Calculated properties

| Crystal | Space group | Case | Functional | Remark | Theoretical band gap [eV] |
|---|---|---|---|---|---|
| Mg3Cd2S5 | C2 | - | DD-r²SCANH with spin-orbit coupling | - | 4.30 |
| CsLaMgTe2S | Cmcm | - | r2SCAN | - | 2.16 |
| CaSiO(OH)3Cl | P1 | - | r²SCAN+rVV10 | - | 5.71 |
| TlGa2F7 | I4/mmm | - | HSE06 | - | 2.08 |
| barium calcium carbonate (BaCa(CO3)2) | P63/m | - | DD-r²SCANH with spin-orbit coupling | - | 8.87 |
| Er(OH)2Cl | P21/m | - | HSE06 | 4f levels left out | 6.24 |
| Cs10Pt5C18Cl30 | P-3m1 | nonmagnetic calculation | r²SCAN+rVV10 | - | 0.00 |
| GeBPO6 | P1 | - | HSE06 | - | 6.74 |